| compound | symmetry | case | method | remark | result |
|---|---|---|---|---|---|
| Ga2CuAsS2 | I-4m2 | germanium on the gallium site (GeGa), 1 in 10 | DFT-PBEsol | doubtful: the moment doesn't fit the electron count, so bands are partly filled on this k-mesh | net spin magnetization integrated over the cell 0.695 Bohr magnetons; largest on-site spin moment 0.105 Bohr magnetons |
| Cu2SrO3 | Cmmm | indium on the strontium site (InSr), 1 in 6 | DFT-PBEsol | - | DOS near E_F (about ±0.4 eV) 0.312 states/eV per atom |
| In2GaAl4P7 | Imm2 | Pb substituting for In, 1 in 4 | DFT-r2SCAN | - | lattice constant a 3.955 angstrom; b-axis lattice constant 27.86 angstrom; unit cell dimension c 5.634 angstrom; average distance from the impurity site to the 4 nearest atoms 2.691 angstrom; atomic volume change ΔΩ/Ω_0 1.452 % |
| CuPt2Ti(110) surface | P4/mmm | 6.8 Å film | DFT-PBEsol | - | DOS near E_F (about ±0.2 eV) 0.435 states/eV per atom |
| MoTiHf2N2(010) surface | Amm2 | 11.2 Å film | optB88-vdW | - | work function φ 3.94 eV |
| ScPd2Ni | P4/mmm | neutral Pd-on-Ni antisite, 32-atom cell | DFT-r2SCAN | doubtful | net spin magnetization integrated over the cell 3.056 Bohr magnetons |
| Au2SnBi2 | P21/m | (010) surface, 6.5 Å film | DFT-HSE06 | doubtful | DOS near E_F (about ±0.2 eV) 0.194 states/eV per atom |
| SnNbY | P4/nmm | neutral antisite niobium on the yttrium sublattice (NbY), 24-atom cell, from the pure elements | DFT (LDA) | doubtful: it includes the strain energy of another functional's geometry | defect formation enthalpy ΔH_f 2.02 eV |
| SrCu2SiS4 | I-42m | (100) surface, 12.3 Å film | r2SCAN+SOC | doubtful: it includes the strain energy of another functional's geometry | surface energy γ 0.43 J m-2 |
| Li2RbF3 | Immm | - | DFT-r2SCAN | - | V/N 12.1 Å3/atom |
| KO2Cl | Cmcm | bromine on the chlorine site (BrCl), 1 in 8 | SevenNet-0+D3(BJ) (machine-learned potential) | - | ΔE_sub 0.05 eV |
| Hf6O | C2/m | phosphorus on the oxygen site (PO), 1 in 4 | DFT-r2SCAN | - | ΔE_sub 4.33 eV |
| CuCo4Sc5 | P4/mmm | - | PET-OMat-S (machine-learned potential) | - | V/N 15.6 Å3/atom |
| GaIn2N3(10-10) surface | P-3m1 | 8.3 Å film | vdW-DF | - | work function φ 4.91 eV |
| CuIr4La2Si3 | P-4m2 | neutral vacancy on the iridium sublattice (VIr) (site 1 of 3), 30-atom cell | DFT-HSE06 | - | DOS near E_F (about ±0.4 eV) 0.436 states/eV per atom |
| GaInSTe | - | atomically thin sheet | TASK | - | theoretical widest gap in the density of states around E_F 1.024 eV; theoretical energy of the lowest unoccupied state relative to the highest occupied state 1.024 eV |
| MoWNbS6 | P3m1 | neutral antisite niobium on the molybdenum sublattice (NbMo), 36-atom cell | r2SCAN+D3(BJ) | - | DOS near E_F (about ±0.4 eV) 0.336 states/eV per atom |
| Ti8O15 | P-1 | - | DFT (LDA) | - | DOS near E_F (about ±0.4 eV) 0.514 states/eV per atom; largest on-site spin moment 0.002 Bohr magnetons |
| Ag6Cu5Al | Amm2 | neutral Cu vacancy (next to 7 Ag and 5 Cu), 36-atom cell, from the pure elements | DFT-PBEsol | - | defect formation enthalpy ΔH_f 0.83 eV |
| V2Ti2C3(001) surface | C2/m | 4.9 Å film | PET-OMat-S (machine-learned potential) | - | surface energy γ 2.20 J m-2 |
| Ir4Zr4Si3Ge | Pm | - | DFT-r2SCAN | - | average nearest-neighbor distance around Ge (CN = 9) 2.695 angstrom; average nearest-neighbor distance around Si (CN = 9) 2.659 angstrom |
| GeS2 | Fdd2 | tellurium on the germanium site (TeGe) (site 2 of 2), 1 in 12 | GAM | doubtful: it includes the strain energy of another functional's geometry | ΔE_sub 2.15 eV |
| Ni6Au2Pd3Mn | Pmm2 | - | DFT-PBEsol | - | V/N 12.9 Å3/atom |
| MoRu2Ni2 | I4mm | Pb substituting for Mo, 1 in 5 | DFT-PBEsol | - | DOS near E_F (about ±0.4 eV) 1.266 states/eV per atom |
| Li2TlI2Cl | I-42m | - | DFT (LDA) | doubtful | hole conductivity effective mass (directional harmonic mean) 1.203 m_e |
| CoY3(001) surface | Pnma | 6.2 Å film | DFT-r2SCAN | - | surface energy γ 1.09 J m-2 |
| AlSeI | C2/m | Bi substituting for Se, 1 in 12 | rVV10 | - | theoretical widest gap in the density of states around E_F 1.077 eV; theoretical energy of the lowest unoccupied state relative to the highest occupied state 0.229 eV |
| Sn5PbTe6(010) surface | C2/m | 6.7 Å film | DFT-HSE06 | - | theoretical electronic band gap 0.00 eV |
| Al3Fe4(101) surface | I4/mmm | 8.7 Å film | DFT-r2SCAN | - | work function φ 3.97 eV |
| Rb3O4F(100) surface | I4/mmm | 10.1 Å film | DFT-r2SCAN | - | average nearest-neighbor distance ⟨d_NN⟩ 2.016 angstrom; distance between the top and bottom atomic planes of the slab 8.158 angstrom; smallest interatomic separation 1.306 angstrom |
| HfCoAs | Pnma | - | DFT-r2SCAN | - | lattice constant a 6.431 angstrom; b-axis lattice constant 3.797 angstrom; unit cell dimension c 7.194 angstrom |
| SnCo4Sb12 | Im-3 | neutral vacancy on the antimony sublattice (VSb), 34-atom cell | r2SCAN+rVV10 | - | DOS near E_F (about ±0.4 eV) 0.226 states/eV per atom |